Simulation summary

Formula & Case & Method & Remark & Cation layer 1–2 spacing (surface layer = 1, avg. of both sides) [Å] & Cation layer 2–3 spacing (surface layer = 1, avg. of both sides) [Å] & Cation layer 3–4 spacing (surface layer = 1, avg. of both sides) [Å] & Cation layer 4–5 spacing (surface layer = 1, avg. of both sides) [Å] \\
\hline
free-standing HfO2 slab (parent phase: monoclinic P21/c, orientation: (-111), cation layers: 8) & after in-plane lattice relaxation, areas referred to the as-cut slab, bare surfaces & r²SCAN+rVV10 & not checked against measurements & 3.160 & 3.150 & 3.148 & 3.147 \\